DFT results

We ran PET-OMat-S (machine-learned potential) on CoFe₃PdPt (space group P2/m) ((2,2) superlattice) and found that its E_f is -0.1 eV atom⁻¹.
When Ru₃V (space group Pm3̄m) is calculated with SOGGA, the E_f is -0.1 eV atom⁻¹.
We ran HSE06 hybrid DFT on BaMgSr₂ (space group P4mm) and found that its E_f is 0.0 eV atom⁻¹.
We ran PET-OMAD-S (machine-learned potential) on GePtSi (space group P4/mmm) ((2,2) superlattice) and found that its E_f is -0.4 eV atom⁻¹.
We ran SevenNet-0 (machine-learned potential) on RbO (space group Cmce) and found that its E_f is -1.0 eV atom⁻¹. As measured, Rb2O2 (Immm) has a formation enthalpy of -472 kJ/mol (298 K).
We ran PET-MAD-S 1.6 (machine-learned potential) on Al₅Cu (space group P4/mmm) and found that its E_f is -0.1 eV atom⁻¹.
When ordered Cr₄In₀.₅Ga₀.₅ (space group P4/n) ((2,2) superlattice) is calculated with DFT (PBEsol), the E_f is 0.1 eV atom⁻¹.
We ran BEEF-vdW on CuMnNaSe₂ (space group P3m1) and found that its E_f is -0.6 eV atom⁻¹.